1. the reaction H2* → 2 H* on Ru(10-15) precovered with 1.2 cymene per nm², 1.69 nm² cell, cymene: p-cymene: rev-vdW-DF2 (remark: this method missed its lab check on clean surfaces' barriers; an adsorbed state may be short-lived; it may split as it lands) activation energy (E_a) relative to the adsorbed reactant state 0.01 eV
2. chd* → cyclo[CH₂CHCHCHCHCH]* + H* on the (111) facet of Rh precovered with 6.0 Cl per square nanometre, 1.01 nm² cell, chd: 1,3-cyclohexadiene: rev-vdW-DF2 (remark: this method missed its lab check on clean surfaces' barriers; the layer rearranges into a higher form than its reference, and a lower one may exist) activation energy (E_a) relative to the adsorbed reactant state 0.23 eV
3. CH₃OH* → CH₂OH* + H* on Mo(321) precovered with 3.6 N(CH₃)₂/nm², supercell area of 1.11 nm²: r2SCAN+rVV10//rev-vdW-DF2 (remark: the same calculation in rev-vdW-DF2 missed its lab check on clean surfaces' barriers) activation energy (E_a) relative to the adsorbed reactant state 0.88 eV, reverse reaction barrier with respect to separately adsorbed products 1.26 eV, apparent activation energy relative to the gas-phase reactant 0.37 eV, change in transition-state energy from the clean surface, with both energies relative to the gas 0.88 eV